Q: What does PET-OMat-S (machine-learned potential) give for PdNi<sub>3</sub>B<sub>2</sub> [Fmm2, orthorhombic] (remark: without LO-TO splitting)?
A: The highest optical phonon frequency at Γ is 479 cm-1.

Q: What does MACE-MPA-0 (machine-learned potential) give for TaFePt<sub>2</sub> [I4/mmm, tetragonal] (remark: without LO-TO splitting)?
A: The highest optical phonon frequency at Γ is 203 cm-1.

Task: estimate the DFT (PBEsol) result for La<sub>4</sub>In<sub>3</sub> [R-3, rhombohedral] (remark: without LO-TO splitting).
Answer: highest optical phonon frequency at Γ 135 cm-1

Task: estimate the SevenNet-l3i5 (machine-learned potential) result for Sr<sub>3</sub>RhIn<sub>3</sub>Sn<sub>2</sub> [P-62m, hexagonal] (remark: without LO-TO splitting).
Answer: highest optical phonon frequency at Γ 114 cm-1